| Compound | System | Theory | Remark | Result |
|---|---|---|---|---|
| an isolated pair of neutral Ne and Lu atoms | lowest electronic state found, spin-unrestricted | scalar-relativistic r2SCAN | - | twice the total spin projection (2S_z) at 2.4 Å 1; twice the total spin projection (2S_z) at 2.6 Å 1; twice the total spin projection (2S_z) at 2.8 Å 1; twice the total spin projection (2S_z) at 3 Å 1; twice the total spin projection (2S_z) at 3.25 Å 1 |
| Be + Al system (two neutral atoms in free space) | lowest-energy spin-unrestricted solution found | scalar-relativistic ωB97M-V | unlike r2SCAN's | twice the total spin projection (2S_z) at 0.7 Å 1; twice the total spin projection (2S_z) at 0.8 Å 1; twice the total spin projection (2S_z) at 0.9 Å 1; twice the total spin projection (2S_z) at 1 Å 1; twice the total spin projection (2S_z) at 1.1 Å 1; twice the total spin projection (2S_z) at 1.8 Å 1 |
| an isolated pair of neutral Ne and Sn atoms | lowest electronic state found, spin-unrestricted | scalar-relativistic r2SCAN | - | twice the total spin projection (2S_z) at 0.2 Å 0.00; twice the total spin projection (2S_z) at 0.25 Å 0.00; twice the total spin projection (2S_z) at 0.3 Å 0.00; twice the total spin projection (2S_z) at 0.35 Å 0.00; twice the total spin projection (2S_z) at 0.4 Å 0.00; twice the total spin projection (2S_z) at 0.45 Å 0.00 |
| As + Ir system (two neutral atoms in free space) | lowest-energy spin-unrestricted solution found | scalar-relativistic r2SCAN | - | twice the total spin projection (2S_z) at 1.4 Å 0.00; twice the total spin projection (2S_z) at 1.5 Å 0.00; twice the total spin projection (2S_z) at 1.6 Å 0.00; twice the total spin projection (2S_z) at 1.8 Å 0.00; twice the total spin projection (2S_z) at 2 Å 0.00 |